First-principles data

Task: estimate the r2SCAN+rVV10 result for Ti₃Te₅Se in R3.
Answer: density of states within about 0.2 eV of the Fermi level 0.420 states/eV per atom

Task: estimate the optB88-vdW result for Ir₅Pt₃ in P4/mmm.
Answer: density of states within about 0.2 eV of the Fermi level 1.369 states/eV per atom